Simulation summary

With r²SCAN on HSE06 geometries, we obtain for Mo on Al's site in α-Al2O3 [R-3c] (charge -1, spin 1, about C3 symmetry, nucleus: Al with 6 O at 1.85 to 2.00 Å, 3.57 Å from the atom with the most spin, mean of 3 alike) (remark: the isotropic part lacks core polarization) a ²⁷Al Fermi contact coupling A_iso of 6.78 MHz and a ²⁷Al anisotropic hyperfine constant b (A∥ = a + 2b) of 0.69 MHz.

Calculations on a substitutional manganese impurity at the aluminum site in wurtzite AlN (charge +2, spin 1, about C3v symmetry, nucleus: Al with 4 N at 1.89 Å, 5.02 Å from the atom with the most spin) with PBEsol on HSE06 geometries (remark: the isotropic part lacks core polarization) yield a ²⁷Al Fermi contact coupling A_iso of -0.48 MHz and a ²⁷Al anisotropic hyperfine constant b (A∥ = a + 2b) of 0.15 MHz.